indium titanate (In2TiO5) in Pnma, H interstitial defect (H_{i}), in the growth limit that most favours this defect by r2SCAN with HSE06 band edges -> E_form (EF at midgap) 0.00 eV
Ca5SrS6 in C2/m, H interstitial defect (H_{i}), in the growth limit that most favours this defect by r2SCAN with HSE06 band edges -> E_form (EF at midgap) 1.83 eV
MgSrGe in Pnma, N substituting for Ge (N_{Ge}), in the growth limit that most favours this defect by r2SCAN with HSE06 band edges -> E_form (EF at midgap) 1.79 eV
CdCON2H4Cl2 in P-1, native Cl interstitial (Cl_{i}), Δμ from equilibrium with the host's decomposition products by r2SCAN+rVV10 with HSE06 band edges (remark: further charges may be stable) -> E_form (EF at midgap) 2.23 eV